Formula, Symmetry, Theory, Highest spin magnetic moment among all atomic sites [μ_B]
rhombohedral MnCdAg2Cl6, R3, GGA-PBEsol, 4.392